Calculations on Mg$_\text{Li}$ in lithium thallium titanium sulfide (Li$_3$TlTiS$_4$) (P$\bar{4}$3m, No. 215) with r2SCAN+rVV10 with HSE06 band edges yield a zero phonon line (hole capture at charge 0) of 2.77 eV, a relaxation energy (hole capture at charge 0) of 0.26 eV, a mean phonon energy (hole capture at charge 0) of 45 meV, a lower bound on the Huang Rhys factor (hole capture at charge 0) of 5.9, a classical barrier to nonradiative capture (hole capture at charge 0) of 6.01 eV and an emission peak if radiative (hole capture at charge 0) of 2.51 eV. With r2SCAN with HSE06 band edges, we obtain for F$_\text{i}$ in calcium indium fluoride (CaIn$_2$F$_8$) (C2/m, No. 12) (in the growth that favours it most) a formation energy with Fermi level in mid gap of 0.94 eV. With r2SCAN+U, we obtain for the (01$\bar{1}$) surface of Ni2 O8 P2 Sr1 (P$\bar{1}$, No. 2) (top layer O, then O and O) a moment within spheres of topmost atoms (Ni) of 1.65 μB. Calculations on magnesium cadmium chloride (MgCd$_2$Cl$_6$) (C2/m, No. 12) with r2SCAN+rVV10 yield a nearest neighbours (Mg–Cl) of 2.51 Å and a nearest neighbours (Cd–Cl) of 2.62 Å. Calculations on neutral V$_\text{S}$ in low-temperature rhombohedral GaMo$_4$S$_8$ (site 3a at 0 0 0.14, S-rich) with r2SCAN meta-GGA yield a formation energy of 3.4 eV. With HSE06 hybrid DFT, we obtain for the (010) surface of HfTiO4 (P2/c) (ending in 2 O over Hf, from the bulk band edges) an ionization energy of 9.1 eV. Calculations on the (101) surface of yttrium silver telluride (Y$_5$AgTe$_4$) (I4/m, No. 87) (top layer Y, then Te and Y) with r2SCAN+rVV10 yield a work function of 2.9 eV. With r2SCAN meta-GGA, we obtain for the (101) surface of uranium platinum carbide (U$_2$PtC$_2$) (I4/mmm, No. 139) (top layer U, then C) a moment within spheres of topmost atoms (U) of 1.85 μB.